Calculated properties

RPBE//r2SCAN+rVV10 gives the etch step (*O)SiF3 + HF(g) + NH3(g) → *OH + NH3(g) + SiF4(g) (HF breaking the last Si-O back bond, with NH3 as the proton's relay; once the site has reacted with 1 HF) on OH-covered SiO2 (0001) surface (α-quartz model) with 9.7 silanediol-type hydroxyls per nm², counted as OH (1.44 nm² supercell) (remark: r2SCAN+rVV10 missed its lab check on barriers; a barrierless path may exist; a lower path may exist) an energy barrier from the start of the reaction path of 1.30 eV, an energy of the transition state relative to the isolated reactants of 0.58 eV, an E_TS − E_products(ads) of 1.57 eV and an overall activation barrier including product desorption (maximum energy increase from any state to a subsequent one) of 1.30 eV. r2SCAN-D4//ωB97X-D3(BJ) predicts that the gas-phase protolysis W(NH2)3Cl2 + NH3 → W(NH2)4Cl + HCl (remark: the same calculation in ωB97M-V missed its lab check on transition metals' reaction enthalpies; strong spin-orbit coupling is left out) has a heat of reaction ΔH at 298 K of 56.7 kJ/mol. HSE06 on r2SCAN geometries gives a Zn atom (bonded to 4 O; 3.87 Å from the defect) at an O vacancy holding one H (charge +1; as H on metal; the missing O was bonded to 2 In, 1 Ga and 1 Zn; nearest metals Ga at 1.6 Å, Zn at 2.1 Å, In at 2.4 Å, In at 2.5 Å and Ga at 3.2 Å) in amorphous In-Ga-Zn-O (In:Ga:Zn = 4:1:1) (remark: such values missed their lab check; a learned potential made the glass) a ⁶⁷Zn quadrupole coupling constant (C_Q) of -21.3 MHz. PBEsol (partly with r2SCAN force constants) + T-matrix and Boltzmann transport gives F_P in zinc-blende BP (F-43m) (q = -1, S = 1/2, F relaxed off-site, no electron-phonon scattering, defect density 1e20 cm⁻³) (remark: the same calculation in r2SCAN missed its lab check on dopants that give free carriers; leaves out scattering by the defect's spin or reorientation; from a small supercell, whose images affect the defect strongly) a lattice contribution to the thermal conductivity at 200 K of 216 W/(m K), a lattice contribution to the thermal conductivity at 400 K of 106 W/(m K) and a lattice contribution to the thermal conductivity at 600 K of 77.7 W/(m K). HSE06 predicts that Ca_Hf-Ta_Hf in monoclinic HfO2 (P21/c) (charge -2, spin 1/2, about C1 symmetry, nucleus: Hf with 7 O at 2.05 to 2.24 Å, 3.41 Å from the atom with the most spin) (remark: hardly checked against measurements for such a metal; the isotropic part lacks core polarization) has a ¹⁷⁷Hf isotropic hyperfine parameter a_iso of 18.6 MHz and a ¹⁷⁷Hf dipolar HFC A_dip (A∥ = A_iso + 2A_dip) of -0.32 MHz. PBEsol predicts that Zn_5/β-Si3N4(10-10) with surface NH2 and NH densities of 4.5 and 4.5 nm⁻², respectively (lowest total energy among the structures sampled, no cluster-surface reaction) (remark: the same calculation in r2SCAN+rVV10 missed its lab check; may include a change of the surface itself) has an energy required to detach a single atom from the cluster onto the bare surface as an isolated adatom of 0.45 eV. r²SCAN gives Ar diffusing interstitially in hexagonal Ru (P63/mmc) (highest TS for 2D diffusion in the (001) plane, Ar coordination: 7 Ru) (remark: rough, from a coarse k-mesh) a defect relaxation volume of 23.6 Å³. PBEsol on r2SCAN geometries predicts that Bi diffusing interstitially in hexagonal Ta5N6 (P63/mcm) (remark: not checked against measurements; a lower path may be missing; may be a little too low, as the path may rely on the cell's periodic images) has an in-plane migration barrier, (001) plane of 3.43 eV, an upper limit on the migration energy for diffusion in all three dimensions of 7.11 eV, a dissolution energy of Bi at the rate-limiting saddle point (reference: bulk bismuth) of 11.02 eV and an interstitial migration energy E_m along a path that never takes a substitutional site of 13.51 eV.